According to r²SCAN+rVV10, Br$_6$Cs$_2$PbSr [P4/mmm, no. 123] has an electric field gradient (EFG) V$_{zz}$ at cesium nuclei of 0.022 ×10²¹ V/m², a (V$_{xx}$ − V$_{yy}$)/V$_{zz}$ at the Cs site of 0.00, a magnitude of the Cs quadrupole coupling constant of 0.0019 MHz, a position of the highest-frequency peak in the cesium NQR spectrum of 0.0004 MHz, an electric field gradient (EFG) V$_{zz}$ at strontium nuclei of 0.86 ×10²¹ V/m² and a (V$_{xx}$ − V$_{yy}$)/V$_{zz}$ at the Sr site of 0.00. At the r2SCAN level, Bi$_2$CSc$_4$ [I4/mmm, no. 139] shows a lightness (L*) of 66, a CIELAB a* of 0.00, a b* of -5 and a C*$_{ab}$ of 5. At the r2SCAN level, H$_5$KO$_9$S$_2$ [P2$_1$/c, no. 14] shows an electron occupation of the 2p subshell per oxygen atom of 4.9 and an oxygen 2p band centre (filled states only, valence band top at zero) of -3.07 eV. According to r²SCAN+U+rVV10, BiCl$_6$CrCs [C2, no. 5] has a formation enthalpy of -1.47 eV/atom. At the r2SCAN level, Au$_4$LaSn$_{12}$ [Im-3, no. 204] shows a V/N of 26.1 Å3/atom. At the r2SCAN level, Ga$_2$MgSc [P4/mmm, no. 123] shows a magnitude of the Mg quadrupole coupling constant of 2.62 MHz, a position of the highest-frequency peak in the magnesium NQR spectrum of 0.787 MHz, an electric field gradient (EFG) V$_{zz}$ at gallium nuclei of -7.17 ×10²¹ V/m², a (V$_{xx}$ − V$_{yy}$)/V$_{zz}$ at the Ga site of 0.88, a magnitude of the Ga quadrupole coupling constant of 29.6 MHz and a position of the highest-frequency peak in the gallium NQR spectrum of 16.6 MHz. According to r2SCAN, Y2Pt3Al5 [Cmc21] has a partial DOS of Y 4d states at E$_F$ per eV and Y atom of 0.67, a partial DOS of Pt 5d states at E$_F$ per eV and Pt atom of 0.18 and a partial DOS of Al 3p states at E$_F$ per eV and Al atom of 0.35. According to r2SCAN, S$_5$V$_3$ [P1, no. 1] has a first-order pressure coefficient of the electronic gap of -16.5 meV/GPa, a computed hydrostatic deformation potential of the gap (dE_g/dlnV) of 0.90 eV, a computed direct-gap volume deformation potential a$_V$ of 1.04 eV, a slope of ln(magnetic moment) vs. ln(volume) of 2.66 and a bulk modulus of 54.6 GPa.